Simulation summary

crystal  system  theory  remark  quadrupole coupling C_Q of ¹¹⁵In [MHz]  field-gradient asymmetry η
amorphous In-Zn-O with In:Zn = 5:1  In atom (bonded to 6 O; 3.90 Å from the defect) at an O vacancy (charge +2; the missing O was bonded to 1 In and 2 Zn; nearest metals In at 2.2 Å, Zn at 2.3 Å, Zn at 2.5 Å, In at 3.2 Å and In at 3.7 Å)  DFT-r2SCAN  such values missed their lab check, which had only other elements; a learned potential made the glass  334  0.77
amorphous indium gallium zinc oxide with an atomic ratio of In:Ga:Zn = 3:1:1  In atom (bonded to 6 O; 3.47 Å from the defect) at interstitial H (charge -1; as a hydroxyl; nearest metals Zn at 2.5 Å, In at 2.6 Å, In at 2.6 Å, Ga at 2.6 Å and In at 2.9 Å)  DFT-r2SCAN  such values missed their lab check, which had only other elements; a learned potential made the glass; metals trap two of the electrons, and in HSE06 such forms are almost never as stable as charge +1; includes a lasting rearrangement of the glass  223  0.65
amorphous In-Zn-O with In:Zn = 2:1  In atom (bonded to 6 O at 2.12 to 2.28 Å), pristine, quenched model 7  DFT-r2SCAN  such values missed their lab check, which had only other elements; a learned potential made the glass  -169  0.26
In₂O₃ in the amorphous phase  In atom (bonded to 6 O; 3.95 Å from the defect) at an O vacancy (charge 0; the missing O was bonded to 4 In; nearest metals In at 1.9 Å, In at 2.0 Å, In at 2.4 Å, In at 2.5 Å and In at 3.6 Å)  DFT-r2SCAN  such values missed their lab check, which had only other elements; a learned potential made the glass; it may ionize in a larger cell  -100  0.75